Simulation summary

Task: estimate the r2SCAN meta-GGA result for the (210) surface of TaWB2 (space group P21/m) (remark: on (210), N next to Ta, H to B, Ta and W).
Answer: final-state energy for NH$_{3}$ dissociation onto adjacent sites (r2SCAN) -1.43 eV

Q: What does r2SCAN meta-GGA give for CsGaS$_{2}$-mC16?
A: The crystal density is 3.51 g/cc, the energy relative to competing phases is 12 meV atom⁻¹ and the cohesive energy is 3.61 eV per atom.

Q: What does r2SCAN+rVV10 give for La$_{3}$Ag$_{3}$Sb$_{4}$ (space group I$\bar{4}$3d)?
A: The enthalpy of formation is -0.91 eV per atom.

Q: What does r2SCAN meta-GGA give for the Pd$_{5}$Tl$_{3}$ (110) surface (space group C2/c)?
A: The γ$_{surf}$ is 1.00 J/m².

Q: What does r2SCAN meta-GGA give for W8CoAl (space group Cmmm)?
A: The enthalpy of formation is 0.01 eV per atom.

Task: estimate the r2SCAN+rVV10 result for KAc$_{3}$GeTe$_{3}$ (space group R3m).
Answer: enthalpy of formation -1.56 eV per atom

Task: estimate the r2SCAN meta-GGA result for the Rb$_{2}$BeSiO$_{4}$ (110) surface (space group F$\bar{4}$3m).
Answer: γ$_{surf}$ 0.42 J/m²

Task: estimate the r2SCAN+rVV10 result for a neutral Cd vacancy in Cd2Be3Se4S (space group P21).
Answer: M$_{tot}$(with vacancy) − M$_{tot}$(pristine) 1.76 Bohr magnetons

Task: estimate the r2SCAN meta-GGA result for RbNb$_{2}$O$_{4}$ (space group Amm2).
Answer: average volume per atom 13.4 Å³ per atom

Task: estimate the HSE06 hybrid DFT result for Bi$_{4}$Ti$_{3}$O$_{12}$ (space group I4/mmm).
Answer: enthalpy of formation -2.06 eV per atom

Q: What does r2SCAN meta-GGA give for ScHf4TaO12 (space group Cmm2)?
A: The CO adsorption energy (r2SCAN) is -0.64 eV.

Task: estimate the r2SCAN meta-GGA result for TlSc3O6 (space group Ia-3).
Answer: enthalpy of formation -3.04 eV per atom

Task: estimate the r2SCAN meta-GGA result for V$_{2}$GaN MAX phase.
Answer: enthalpy of formation -0.86 eV per atom

Task: estimate the r2SCAN meta-GGA result for TiNbN2 (space group P4/nmm).
Answer: area-weighted mean surface energy from the Wulff construction 1.22 J/m², percentage area of the main crystallographic form in the equilibrium habit 58 %, flatness of the minimum-surface-energy crystal shape 1.25, equilibrium crystal shape (ECS) elongation 1, particle sphericity from the Wulff construction 0.81 and energy of formation for a particle 5 nanometres in size -1.409 eV per atom

Task: estimate the r2SCAN+rVV10, against HSE06's band edges result for a H interstitial in InAl$_{2}$Sb$_{3}$ (space group Cmc2$_{1}$).
Answer: donor ionization energy 0.96 eV, E$_{A}$ − E$_{V}$ 0.39 eV, distance of the deepest charge transition level from the closer band edge 0.39 eV and ΔE$_{form}$(H_i, q = +1) at the VBM 1.50 eV

Task: estimate the r2SCAN meta-GGA result for the Li$_{4}$NiHfO$_{6}$ (11$\bar{1}$) surface (space group C2) (non-spin-polarized) (remark: may be polar).
Answer: γ$_{surf}$ 1.52 J/m²

Task: estimate the r2SCAN meta-GGA result for CuAlSi2O6 (space group C2/c).
Answer: enthalpy of formation -2.62 eV per atom

Q: What does r2SCAN meta-GGA give for the Ni$_{2}$TiIn (111) surface (space group Fm$\bar{3}$m) (non-spin-polarized)?
A: The γ$_{surf}$ is 1.97 J/m².

Q: What does r2SCAN meta-GGA give for TaNbWRe (space group F$\bar{4}$3m)?
A: The average volume per atom is 16.5 Å³ per atom.

Q: What does r2SCAN meta-GGA give for FeNb2O6 (space group Pbcn)?
A: The shear elastic modulus is 63 GPa and the Young's modulus is 167 GPa.

Task: estimate the HSE06 hybrid DFT result for MgHfN2 (space group I41/amd).
Answer: calculated minimum vertical gap between the valence and conduction bands 1.76 eV and bandgap calculated with spin–orbit coupling (SOC) 1.70 eV

Q: What does r2SCAN+rVV10 give for Ba2SnS4 (space group P21/c)?
A: The crystal density is 4.31 g/cc, the energy relative to competing phases is -4 meV atom⁻¹ and the cohesive energy is 4.57 eV per atom.
In the lab, it shows a density of 4.24 g/cm³ (α, monoclinic, calculated from lattice parameters, X-ray).

Q: What does r2SCAN meta-GGA give for Zr$_{8}$N$_{9}$ (space group P$\bar{3}$m1)?
A: The crystal density is 6.84 g/cc, the energy relative to competing phases is 67 meV atom⁻¹, the cohesive energy is 7.04 eV per atom and the total density of states (TDOS) at E$_{F}$ is 0.24 per eV per atom.

Task: estimate the r2SCAN meta-GGA result for a neutral vacancy on the In sublattice in Y$_{2}$InN (space group Cmcm).
Answer: M$_{tot}$(with vacancy) − M$_{tot}$(pristine) -0.35 Bohr magnetons

Q: What does DFT (PBEsol) give for Tm2HfSb6 (space group P-62m)?
A: The crystal density is 9.12 g/cc, the energy relative to competing phases is 164 meV atom⁻¹ and the total density of states (TDOS) at E$_{F}$ is 0.58 per eV per atom.

Task: estimate the DFT (PBEsol) result for CsSc$_{2}$OTe$_{2}$ (space group P4/mmm).
Answer: total magnetic moment per atom 0.00 μB/atom

Q: What does r2SCAN meta-GGA give for Ta$_{3}$VOs$_{4}$Ir$_{4}$Zn$_{4}$ (space group P$\bar{4}$3m)?
A: The total magnetic moment per atom is 0.00 μB/atom.

Q: What does HSE06 hybrid DFT give for Mg$_{2}$ScSbN$_{4}$ (space group P2/c)?
A: The calculated minimum vertical gap between the valence and conduction bands is 3.59 eV and the bandgap calculated with spin–orbit coupling (SOC) is 3.60 eV.

Q: What does HSE06 hybrid DFT give for Mg$_{2}$CdS$_{3}$ (space group I4/mmm)?
A: The calculated band-gap energy is 2.26 eV.

Task: estimate the r2SCAN+rVV10 result for willemite-type Zn$_{2}$GeO$_{4}$.
Answer: energy of the next band above the CBM at the same k-point, relative to the CBM 2.89 eV, minimum splitting between the top two valence bands near the VBM 0.00 eV, hole effective mass in the lightest direction 2.37 m0, hole effective mass in the heaviest direction 18.87 m0, splitting between the spin-up and spin-down valence band maxima 0.00 eV and VB1–VB2 splitting at the VBM 0.04 eV

Q: What does r2SCAN+rVV10 give for CsCuZnHfS$_{4}$ (space group Ama2)?
A: The enthalpy of formation is -1.23 eV per atom.

Q: What does r2SCAN+rVV10 give for CsAg$_{2}$VSe$_{4}$ (space group Ama2)?
A: The total magnetic moment per atom is 0.00 μB/atom.